Simulation summary

We ran GGA-PBEsol on the neutral point defect V(H) (site 3 of 3) in RbKCaH4 [I4mm, No. 107] (35-atom cell, chemical potentials of the pure elements) and found that its E_form is 1.3 eV.
When a (100)-oriented SnGe4Si surface [I-4m2, No. 119] (H-terminated 4.1 Å slab) is calculated with GGA-PBEsol, the ionisation energy is 4.7 eV.
When MoCu2Ru2Ni3 [Pmm2, No. 25] is calculated with r2SCAN+rVV10, the density of states N(E) averaged over approximately EF ± 0.4 eV is 1.051 states/eV per atom and the mixing energy relative to MoRu4Ni3 and MoCu4Ni3 in the Pmm2 structure is 38.83 meV atom⁻¹.
We ran r2SCAN+rVV10 on the neutral point defect Zr(Ru) (14-fold site) in ZrV4Ru5 [P4/mmm, No. 123] (40-atom cell, chemical potentials of the pure elements) and found that its E_form is 0.9 eV.
We ran r2SCAN+rVV10 on Ga substituting for Al in HfFePtAl [F-43m] (1 in 8) and found that its substitution energy E_sub is 0.5 eV.
When the neutral point defect V(P) (site 2 of 2) in Zr4P3S [R-3m, No. 166] (32-site supercell) is calculated with r²SCAN, the density of states N(E) averaged over approximately EF ± 0.4 eV is 0.501 states/eV per atom.
When Pb5HgTe6 [C2/m] is calculated with GGA-PBEsol, the GH is 15.67 GPa, the polycrystalline Young's modulus (Hill) is 42.12 GPa, the Poisson's ratio (Hill) is 0.344, the polycrystalline longitudinal sound velocity is 2.778 km s⁻¹, the polycrystalline transverse sound velocity is 1.354 km s⁻¹ and the Debye temperature ΘD from the average sound velocity is 142.0 K.
When a (010)-oriented GeS2 surface [Fdd2, No. 43] (film 15.0 angstroms in thickness) is calculated with HSE, the E_vac − E_CBM is 4.3 eV.
We ran optB88-vdW on the point defect Zr(Nb) in NbVInC [P-3m1, No. 164] (sublattice concentration 1/8) and found that its density of states N(E) averaged over approximately EF ± 0.4 eV is 0.590 states/eV per atom.
We ran PET-OMat-S (machine-learned potential) on K2Al2Se3S [P1, No. 1] and found that its mean atomic volume is 31 Å3/atom.
We ran PET-OMat-S (machine-learned potential) on Hf2Ta3V2C7 [R3m, No. 160] and found that its bulk modulus B is 273 GPa.
When the point defect Ca(In) in AgInSe2 [R-3m, No. 166] (with 25% calcium) is calculated with MS0, the theoretical widest DOS gap near the Fermi level EF is 0.265 eV and the theoretical energy gap between occupied and unoccupied states is 0.000 eV. In experiments on undoped AgInSe2 (chalcopyrite, I-42d), the band gap is 1.24 eV (direct).